crystal & space group & system & method & remark & classical barrier to electron trapping by the defect in charge state 0, from configuration-coordinate curves [eV] & electron capture barrier from Marcus theory (initial charge state 0) [eV] \\
\hline
monoclinic hafnium oxide & P2$_{1}$/c, monoclinic & selenium substitutional on oxygen ($\mathrm{Se_{O}}$), O site, CN = 3 (Hf), d$_{avg}$ = 2.08 Å, M = 0 μB (q = 0), 1 μB (q = -1) & r2SCAN meta-GGA & one charge would lose its carrier to a band; from an extrapolated curve; such barriers missed their lab check, and real ones can be far lower & 0.19 & 0.20 \\